formula	symmetry	system	functional	remark	result
CsCl-type CoSi	No. 221	W_Co, 3.7% W	r²SCAN	-	DOS near E_F (about ±0.4 eV) 0.362 states/eV per atom; spin polarization ratio near the Fermi energy -39.53 %; total magnetic moment per cell 23.23 μ_B; largest local magnetic moment (spin contribution) 0.974 μ_B
monoclinic Pt4Te3Se5	No. 6	-	GGA-PBEsol	-	DOS near E_F (about ±0.4 eV) 0.380 states/eV per atom; energy of mixing ΔE_mix (reference states: PtTe2 and PtSe2, both in space group Pnma) 0.327 meV/atom
LaYRu2Si2	P4mm	Ti substituting for Y, 1 in 4	GGA-PBEsol	-	DOS near E_F (about ±0.4 eV) 0.642 states/eV per atom
Hf2GaAl3	R-3m	Zr substituting for Hf, 1 in 8	r²SCAN	-	DOS near E_F (about ±0.4 eV) 0.321 states/eV per atom
Ba3CaRh2O9	P-3m1	-	r²SCAN	-	DOS near E_F (about ±0.4 eV) 0.306 states/eV per atom; spin polarization ratio near the Fermi energy -84.08 %; largest local magnetic moment (spin contribution) 0.985 μ_B
orthorhombic BaLa3In2	No. 26	-	GGA-PBEsol	-	DOS near E_F (about ±0.4 eV) 1.080 states/eV per atom
CaMgRh2Ge2	C2/m	neutral Ca vacancy, 24-atom cell	DFT-LDA	-	DOS near E_F (about ±0.4 eV) 0.472 states/eV per atom
trigonal RuNiCu9Al	No. 156	V_Cu (q = 0) (next to 8 Cu), 36-atom cell	r²SCAN	-	DOS near E_F (about ±0.4 eV) 0.628 states/eV per atom
hexagonal BaPt3Cu2	No. 191	-	HSE	-	DOS near E_F (about ±0.4 eV) 0.248 states/eV per atom
tetragonal MnFeCo2Ni4	No. 115	Au_Ni (next to 4 Co, 2 Fe, 2 Mn and 4 Ni), 1 in 16	r2SCAN+rVV10	-	DOS near E_F (about ±0.4 eV) 0.640 states/eV per atom; spin polarization ratio near the Fermi energy -50.45 %; total magnetic moment per cell 49.79 μ_B; largest local magnetic moment (spin contribution) 3.580 μ_B
cubic MoIr7	No. 225	Pd_Ir (next to 12 Ir), 1 in 28	r²SCAN	-	DOS near E_F (about ±0.4 eV) 0.764 states/eV per atom
orthorhombic Rh5In6	No. 71	-	MS-PBEl	-	DOS near E_F (about ±0.4 eV) 0.406 states/eV per atom
monoclinic Sr3Au2Sn4	No. 12	-	GGA-PBEsol	-	DOS near E_F (about ±0.4 eV) 0.403 states/eV per atom; G_H 25.59 GPa; Young's modulus E in the Hill approximation 65.63 GPa; Poisson's ratio (Voigt–Reuss–Hill average) 0.282; polycrystalline P-wave velocity 3.351 km/s; speed of sound (shear waves, polycrystal) 1.846 km/s
tetragonal Sr2Pt4Ga3Sb	No. 115	-	r²SCAN	-	DOS near E_F (about ±0.4 eV) 0.384 states/eV per atom
Cu3SbSe4	I-42m	Mn substituting for Cu (site 2 of 2), 1 in 12	r²SCAN	-	DOS near E_F (about ±0.4 eV) 0.350 states/eV per atom; spin polarization ratio near the Fermi energy -1.37 %; total magnetic moment per cell 4.723 μ_B; largest local magnetic moment (spin contribution) 4.331 μ_B
trigonal BaLa2Se3	No. 164	-	GGA-PBEsol	-	DOS near E_F (about ±0.4 eV) 0.465 states/eV per atom
Nb5Se4	I4/m	W substituting for Nb (12-fold site), 1 in 15	r2SCAN+SOC	doubtful: the average over energy may be far from the value at the Fermi level itself, and can even change the other way	DOS near E_F (about ±0.4 eV) 0.534 states/eV per atom
Nb3Mo9S6As2Se16	P321	middle pair	HISS	-	DOS near E_F (about ±0.4 eV) 0.311 states/eV per atom
GaB4P5	R3m	-	r2SCAN-L	-	DOS near E_F (about ±0.4 eV) 0.070 states/eV per atom
Ru4Rh	P-3m1	Au substituting for Ru (site 4 of 4), 12.5% Au	GGA-PBEsol	-	DOS near E_F (about ±0.4 eV) 0.919 states/eV per atom
LaB2C	R-3m	Y substituting for La (3-fold site), 1 in 6	TASK	-	DOS near E_F (about ±0.4 eV) 0.231 states/eV per atom
trigonal TaNb2WCo12	No. 156	vanadium atom occupying a Nb lattice site (site 1 of 2), 1 in 6	HSE	-	DOS near E_F (about ±0.4 eV) 0.454 states/eV per atom
orthorhombic VSnS4	No. 31	-	DFT-LDA	-	DOS near E_F (about ±0.4 eV) 0.507 states/eV per atom; spin polarization ratio near the Fermi energy 53.10 %; largest local magnetic moment (spin contribution) 0.974 μ_B
tetragonal MgMnSi	No. 129	V_Si (q = 0), 24-atom cell	MGGAC	-	DOS near E_F (about ±0.4 eV) 0.505 states/eV per atom; spin polarization ratio near the Fermi energy -9.60 %; total magnetic moment per cell 22.61 μ_B; largest local magnetic moment (spin contribution) 3.125 μ_B
L12 Fe3Pt	Pm-3m	Ir substituting for Pt, 1 in 8	DFT-LDA	-	DOS near E_F (about ±0.4 eV) 1.392 states/eV per atom; spin polarization ratio near the Fermi energy -26.23 %; total magnetic moment per cell 63.64 μ_B; largest local magnetic moment (spin contribution) 2.530 μ_B
β-Nb2C	-	B_C (site 1 of 2), 16.7% B	HSE	-	DOS near E_F (about ±0.4 eV) 0.380 states/eV per atom
Sr2MgAu3Al4	P-4m2	-	HSE	-	DOS near E_F (about ±0.4 eV) 0.418 states/eV per atom
tetragonal Ti4CrPd3	No. 123	-	GGA-PBEsol	-	DOS near E_F (about ±0.4 eV) 1.087 states/eV per atom
trigonal Ti5NbCN5	No. 156	-	vdW-DF3-opt2	doubtful: the k-mesh, or the interpolation on it, may be too coarse	DOS near E_F (about ±0.4 eV) 0.384 states/eV per atom
trigonal Pt2In3	No. 164	Hg_In (11-fold site), 1 in 18	r²SCAN	-	DOS near E_F (about ±0.4 eV) 0.233 states/eV per atom
rhombohedral Pd3AuBi6Sb2	No. 148	-	HSE	-	DOS near E_F (about ±0.4 eV) 0.372 states/eV per atom
tetragonal MnPt3Al2	No. 123	Ga_Pt (next to 8 Al and 4 Pt), 1 in 12	r²SCAN	-	DOS near E_F (about ±0.4 eV) 0.286 states/eV per atom; total magnetic moment per cell 0.000 μ_B; largest local magnetic moment (spin contribution) 4.207 μ_B